Calculated properties

Measurements on CuBiSeO (P4/nmm) at ambient pressure find a = 3.921, c = 8.913 Å (298 K) and a density of 8.9 g/cm³ (298 K, theoretical density from unit cell). Within DFT-r2SCAN, CuBiSeO (space group P4/nmm) (external pressure of 10 GPa) is found to have an a of 3.838 angstrom, a cell parameter along the c axis of 8.580 angstrom, a density ρ of 9.657 g cm⁻³, an average distance from each atom to its closest neighbor of 2.369 angstrom, a smallest first-neighbour distance of bismuth of 2.292 angstrom and a maximum first-shell Bi–neighbour separation r_max of 2.292 angstrom. Within DFT-r2SCAN, HfAlLuO5 (space group Amm2) (external pressure of 4 GPa) is found to have an a of 10.35 angstrom, a lattice constant b of 3.821 angstrom, a cell parameter along the c axis of 10.26 angstrom, a density ρ of 7.540 g cm⁻³, an average distance from each atom to its closest neighbor of 1.964 angstrom and a smallest first-neighbour distance of oxygen of 1.835 angstrom. Within DFT-r2SCAN, Ti2HfSrBa2O9 (space group Cmmm) ((001) plane strained biaxially by -1%) is found to have an a of 5.640 angstrom, a lattice constant b of 16.89 angstrom, a cell parameter along the c axis of 4.069 angstrom, a density ρ of 6.688 g cm⁻³, an average distance from each atom to its closest neighbor of 2.137 angstrom and a smallest first-neighbour distance of strontium of 2.797 angstrom. Within PBE+D3(BJ), AlGa3B4N4P4 (space group P-6m2) (+3% biaxial strain in the (0001) plane) is found to have an a of 6.568 angstrom, a cell parameter along the c axis of 6.652 angstrom, a density ρ of 3.069 g cm⁻³, an average distance from each atom to its closest neighbor of 1.889 angstrom, a smallest first-neighbour distance of gallium of 1.905 angstrom and a maximum first-shell Ga–neighbour separation r_max of 1.911 angstrom. Ag2PbSnTe4 (space group I-4) (+1.6% biaxial strain in the (001) plane) was studied in DFT-PBEsol, where its a equals 6.617 angstrom, its cell parameter along the c axis equals 13.10 angstrom, its density ρ equals 6.089 g cm⁻³, its average distance from each atom to its closest neighbor equals 2.805 angstrom, its smallest first-neighbour distance of tellurium equals 2.747 angstrom and its maximum first-shell Te–neighbour separation r_max equals 3.111 angstrom. ordered Ba0.5Sr0.5TiO3 (space group R3m) ((0001) plane strained biaxially by -1%) was studied in DFT-PBE, where its a equals 5.601 angstrom, its cell parameter along the c axis equals 14.01 angstrom, its density ρ equals 5.454 g cm⁻³, its average distance from each atom to its closest neighbor equals 2.051 angstrom, its smallest first-neighbour distance of titanium equals 1.881 angstrom and its maximum first-shell Ti–neighbour separation r_max equals 1.883 angstrom. CdGeAs4P2 (space group P-6m2) (external pressure of 6 GPa) was studied in DFT-PBEsol, where its a equals 3.521 angstrom, its cell parameter along the c axis equals 13.04 angstrom, its density ρ equals 6.487 g cm⁻³, its average distance from each atom to its closest neighbor equals 2.550 angstrom, its smallest first-neighbour distance of germanium equals 2.637 angstrom and its maximum first-shell Ge–neighbour separation r_max equals 2.637 angstrom. K6FeO4 (space group P63mc) was studied in PBE+U, where its a equals 9.131 angstrom and its cell parameter along the c axis equals 6.546 angstrom. In experiments on unstrained CoKO2 (tetragonal, P4/nmm), the density is 3.65 g/cm³ (powder, directly measured, not X-ray density). CoKO2 (space group I-4) ((001) plane strained biaxially by -1.5%) was studied in DFT-PBE, where its a equals 5.678 angstrom, its cell parameter along the c axis equals 7.504 angstrom, its density ρ equals 3.570 g cm⁻³, its average distance from each atom to its closest neighbor equals 2.062 angstrom, its smallest first-neighbour distance of potassium equals 2.739 angstrom and its maximum first-shell K–neighbour separation r_max equals 2.739 angstrom. Measurements on unstrained Ta2O5 (orthorhombic) find a density of 8.27 g/cm³. Ta2O5 (ditantalum pentoxide) (space group Cmmm) (uniaxial strain ε = +1% along [010]) was studied in DFT-PBE, where its a equals 3.845 angstrom, its lattice constant b equals 13.27 angstrom, its cell parameter along the c axis equals 3.886 angstrom, its density ρ equals 7.402 g cm⁻³, its average distance from each atom to its closest neighbor equals 1.949 angstrom and its smallest first-neighbour distance of tantalum equals 1.920 angstrom. Within DFT-PBEsol, PbSrRu2O6 (space group Fm-3m) (at 1.5 GPa) is found to have an a of 7.828 angstrom, a density ρ of 8.209 g cm⁻³, an average distance from each atom to its closest neighbor of 2.119 angstrom, a smallest first-neighbour distance of lead of 2.768 angstrom, a maximum first-shell Pb–neighbour separation r_max of 2.768 angstrom and a ΔV/V of -0.756 %. Within DFT-PBE, Rb2As3 (space group Fmmm) is found to have an a of 9.323 angstrom, a lattice constant b of 10.29 angstrom, a cell parameter along the c axis of 15.52 angstrom, a density ρ of 3.530 g cm⁻³ and an average distance from each atom to its closest neighbor of 2.919 angstrom. Within DFT-r2SCAN, Cu2AgNi (space group I-4m2) (uniaxial strain ε = +2.4% along [110]) is found to have an a of 3.760 angstrom, a cell parameter along the c axis of 7.194 angstrom, a density ρ of 9.591 g cm⁻³, an average distance from each atom to its closest neighbor of 2.602 angstrom, a smallest first-neighbour distance of copper of 2.602 angstrom and a maximum first-shell Cu–neighbour separation r_max of 2.686 angstrom. CuInO2 (space group P4mm) (at 6 GPa) was studied in DFT-PBEsol, where its a equals 3.897 angstrom, its average distance from each atom to its closest neighbor equals 2.063 angstrom, its smallest first-neighbour distance of copper equals 1.950 angstrom and its maximum first-shell Cu–neighbour separation r_max equals 1.950 angstrom. Cd3PbSe2Te2 (space group Pm) ((010) plane strained biaxially by -1.6%) was studied in DFT-PBE, where its a equals 7.704 angstrom, its lattice constant b equals 4.674 angstrom, its cell parameter along the c axis equals 15.53 angstrom, its density ρ equals 5.726 g cm⁻³, its average distance from each atom to its closest neighbor equals 2.759 angstrom and its smallest first-neighbour distance of tellurium equals 2.801 angstrom. Within DFT-PBE, ordered TiTa0.5Nb1.5N3 (space group Cm) ((100) plane strained biaxially by -2.4%) is found to have an a of 13.59 angstrom, a lattice constant b of 3.005 angstrom, a cell parameter along the c axis of 6.043 angstrom, a density ρ of 8.815 g cm⁻³, an average distance from each atom to its closest neighbor of 2.110 angstrom and a smallest first-neighbour distance of tantalum of 2.120 angstrom. Within PBE+D3(BJ), ordered W0.75Mo0.25S2 (space group Imm2) ((010) plane strained biaxially by +2%) is found to have an a of 3.216 angstrom, a lattice constant b of 24.07 angstrom, a cell parameter along the c axis of 5.570 angstrom, a density ρ of 6.963 g cm⁻³, an average distance from each atom to its closest neighbor of 2.417 angstrom and a smallest first-neighbour distance of molybdenum of 2.416 angstrom. In the lab, MgTiO3 (R-3) at ambient pressure shows a density of 3.85 g/cm³. Within DFT (LDA), MgTiO3 (magnesium titanium trioxide) (space group P4mm) (external pressure of 5 GPa) is found to have an a of 3.648 angstrom, a cell parameter along the c axis of 4.151 angstrom, a density ρ of 3.611 g cm⁻³, an average distance from each atom to its closest neighbor of 1.857 angstrom, a smallest first-neighbour distance of titanium of 1.724 angstrom and a maximum first-shell Ti–neighbour separation r_max of 1.724 angstrom. Hf2TiNbN4 (space group Pmn21) (-1% biaxial strain in the (001) plane) was studied in DFT-PBE, where its a equals 3.032 angstrom, its lattice constant b equals 10.71 angstrom, its cell parameter along the c axis equals 5.324 angstrom, its density ρ equals 10.64 g cm⁻³, its average distance from each atom to its closest neighbor equals 2.185 angstrom and its smallest first-neighbour distance of titanium equals 2.160 angstrom. ZnGd2P3 (space group Pnma) was studied in PBE+U, where its a equals 7.136 angstrom, its lattice constant b equals 4.027 angstrom and its cell parameter along the c axis equals 17.48 angstrom. Within DFT-PBEsol, Ni7IrSi8 (space group Cm) ((001) plane strained biaxially by +2%) is found to have an a of 10.56 angstrom, a lattice constant b of 6.787 angstrom, a cell parameter along the c axis of 5.535 angstrom, a density ρ of 6.928 g cm⁻³, an average distance from each atom to its closest neighbor of 2.297 angstrom and a smallest first-neighbour distance of iridium of 2.356 angstrom. Within DFT-PBEsol, Sn2Cu3Ag3 (space group Pm) ((001) plane strained biaxially by -3%) is found to have an a of 4.919 angstrom, a lattice constant b of 4.383 angstrom, a cell parameter along the c axis of 5.875 angstrom, a density ρ of 9.856 g cm⁻³, an average distance from each atom to its closest neighbor of 2.717 angstrom and a smallest first-neighbour distance of tin of 2.720 angstrom. BiRu2AsO6 (space group R3) (-0.5% biaxial strain in the (0001) plane) was studied in DFT-PBEsol, where its a equals 5.598 angstrom, its cell parameter along the c axis equals 12.72 angstrom, its density ρ equals 8.400 g cm⁻³, its average distance from each atom to its closest neighbor equals 2.033 angstrom, its smallest first-neighbour distance of arsenic equals 2.002 angstrom and its maximum first-shell As–neighbour separation r_max equals 2.002 angstrom. ordered Ta0.25Nb0.75P (space group C2) ((010) plane strained biaxially by -3%) was studied in DFT-PBEsol, where its a equals 4.551 angstrom, its lattice constant b equals 11.62 angstrom, its cell parameter along the c axis equals 4.551 angstrom, its density ρ equals 8.052 g cm⁻³, its average distance from each atom to its closest neighbor equals 2.482 angstrom and its smallest first-neighbour distance of niobium equals 2.482 angstrom. Within DFT-PBEsol, HfAl2SrO6 (space group P4/mmm) is found to have an a of 3.673 angstrom, a cell parameter along the c axis of 7.360 angstrom, a density ρ of 6.957 g cm⁻³ and an average distance from each atom to its closest neighbor of 1.973 angstrom. TiCa3CAs2 (space group P-6m2) was studied in DFT-PBE (remark: not the ground state), where its a equals 3.810 angstrom, its cell parameter along the c axis equals 12.95 angstrom, its density ρ equals 3.367 g cm⁻³, its average distance from each atom to its closest neighbor equals 2.629 angstrom, its smallest first-neighbour distance of calcium equals 2.668 angstrom and its maximum first-shell Ca–neighbour separation r_max equals 2.965 angstrom. ReNb3S8 (space group P-6m2) (external pressure of 1.5 GPa) was studied in PBE+D3(BJ), where its a equals 3.262 angstrom, its cell parameter along the c axis equals 23.11 angstrom, its density ρ equals 5.625 g cm⁻³, its average distance from each atom to its closest neighbor equals 2.436 angstrom and its mean Nb-site bond distance (CN = 6) equals 2.452 angstrom. As measured, unstrained MoN (Bh, P-6m2) has a = 2.87, c = 2.81 Å. As measured, unstrained MoN (phase not stated) has a density of 9180 kg/m³. WC-type molybdenum mononitride (space group P-6m2) ((0001) plane strained biaxially by +0.8%) was studied in DFT-r2SCAN, where its a equals 2.885 angstrom, its cell parameter along the c axis equals 2.827 angstrom, its density ρ equals 8.965 g cm⁻³, its average distance from each atom to its closest neighbor equals 2.184 angstrom, its smallest first-neighbour distance of nitrogen equals 2.184 angstrom and its maximum first-shell N–neighbour separation r_max equals 2.184 angstrom. FeBi3O6 (space group P31c) was studied in PBE+U, where its a equals 7.725 angstrom and its cell parameter along the c axis equals 6.159 angstrom. ordered ZnS0.8Te0.2 (space group I-4m2) ((001) plane strained biaxially by +0.5%) was studied in DFT-PBEsol, where its a equals 3.924 angstrom, its cell parameter along the c axis equals 27.15 angstrom, its density ρ equals 4.630 g cm⁻³, its average distance from each atom to its closest neighbor equals 2.366 angstrom, its smallest first-neighbour distance of tellurium equals 2.568 angstrom and its maximum first-shell Te–neighbour separation r_max equals 2.568 angstrom. As measured, unstrained FeCu2GeS4 (tetragonal, I-42m) has a = 5.33 Å and a density of 4.25 g/cm³ (experimental density). FeCu2GeS4 (space group I-42m) (uniaxial strain ε = +0.8% along [001]) was studied in DFT-PBE (remark: not the ground state), where its a equals 5.318 angstrom, its cell parameter along the c axis equals 10.65 angstrom, its density ρ equals 4.231 g cm⁻³, its average distance from each atom to its closest neighbor equals 2.302 angstrom, its smallest first-neighbour distance of iron equals 2.301 angstrom and its maximum first-shell Fe–neighbour separation r_max equals 2.301 angstrom. In experiments on Pb2NiWO6 (Fm-3m), a = 7.977 Å (cubic form). Pb2NiWO6 (lead nickel tungstate) (space group Fm-3m) was studied in DFT-r2SCAN, where its a equals 7.947 angstrom, its density ρ equals 9.966 g cm⁻³, its average distance from each atom to its closest neighbor equals 2.115 angstrom, its smallest first-neighbour distance of lead equals 2.810 angstrom and its maximum first-shell Pb–neighbour separation r_max equals 2.810 angstrom.